Calculated properties

[r2SCAN+rVV10] polar orthorhombic (Pca21) Hf0.5Zr0.5O2 with La on 6.25% of the cation sites, compensating vacancies on 1.56% of the O sites and uncompensated vacancies on 3.12% of the O sites, stress-free, one quasi-random Hf15Zr15La2O61 cell, single domain, axis 1 the long one and 3 along the polarization as counted from fluorite (remark: not checked against measurements): piezoelectric tensor component d33 = -3.6 pm/V, piezoelectric tensor component d31 = -1.8 pm/V, piezoelectric tensor component d32 = -2.9 pm/V, piezoelectric tensor component d15 = -3.4 pm/V, piezoelectric tensor component d24 = 6.1 pm/V, substrate-clamped piezoelectric response d33,f along c = -5.13 pm/V